DFT results

SevenNet-l3i5 (machine-learned potential) predicts that GaSnC2 in R-3m (under 7.5 GPa) has a volume of 11.9 Å³/atom.
GGA-PBE predicts that GdScTe2 in R-3m has a mean Fermi velocity of 3.049 10⁵ m/s and a largest spin moment on one atom of 6.842 μB.
WC gives hexagonal NiTe a density of states within about 0.4 eV of the Fermi level of 0.626 states/eV per atom.
GGA-PBEsol predicts that RuVO4 in Cmmm ((001) plane strained biaxially by -1%) has a density of states within about 0.2 eV of the Fermi level of 0.601 states/eV per atom, an energy relative to the unstrained cell of 3.080 meV/atom and a mean in-plane stress, positive in tension of -4.430 GPa.
GGA-PBEsol predicts that In4GaPAs4 in R3m (+1.2% strain applied along the [0001] axis) has a mean transverse strain of -0.275 %.
GGA-PBE predicts that MgZnSn2O6 in R3 ((0001) plane strained biaxially by -2%) has a volume of 11.5 Å³/atom.
WC predicts that HfZrVN3 in P-3m1 (P-3m1 order with 0% unlike pairs) has a density of states within about 0.4 eV of the Fermi level of 0.540 states/eV per atom.
PET-OMAD-S (machine-learned potential) predicts that AlB2P3 in P3m1 (+1% strain along the [0001] axis, no transverse cell relaxation) has an energy relative to the unstrained cell of 1.335 meV/atom and a uniaxial stress, positive in tension of 2.949 GPa.